First-principles data

aluminium nitride, Be_Al–Ge_Al, charge +1, spin 1/2, about C1 symmetry, nucleus: Al with 4 N at 1.86 to 1.90 Å, 1.89 Å from the atom with the most spin; DD-PBE0 on HSE06 geometries (remark: the isotropic part lacks core polarization); isotropic ²⁷Al HFCC -27.3 MHz; b(²⁷Al) = (A_∥ − A_iso)/2 1.08 MHz
α-Al2O3 [R-3c], Hf on Al's site next to a vacancy of Al, charge 0, spin 1, about C1 symmetry, nucleus: Al with 6 O at 1.82 to 1.98 Å, 1.93 Å from the atom with the most spin, mean of 2 alike; PBEsol on HSE06 geometries (remark: the isotropic part lacks core polarization); isotropic ²⁷Al HFCC -9.19 MHz; b(²⁷Al) = (A_∥ − A_iso)/2 0.41 MHz